DFT results

[AM05] BaSe3 (P-421m), neutral Se interstitial, 32-atom cell, Se-rich (remark: doubtful: it includes the strain energy of another functional's geometry): formation enthalpy = 1.14 eV